| Formula | Space group | System | Method | Calculated minimum direct band gap [eV] | lab value |
|---|---|---|---|---|---|
| orthorhombic titania(010) | Pnma | 5.7 Å film | DFT-PBEsol | 3.349 | bulk TiO2 (anatase, I41/amd): smallest direct gap 3.5 eV |
| orthorhombic Hg$_{2}$Zn$_{3}$S$_{4}$Se | Imm2 | - | DFT-HSE06 | 1.559 | - |
| rhombohedral MgZnSe$_{2}$(11$\bar{2}$0) | R3m | 8.2 Å film | PBE0@PBE | 3.975 | - |
| HT-clinoenstatite magnesium metasilicate | - | - | rSCAN | 5.434 | MgSiO3 (enstatite, Pbca): band gap 8.8 eV (300 K, normal-incidence specular reflectance) |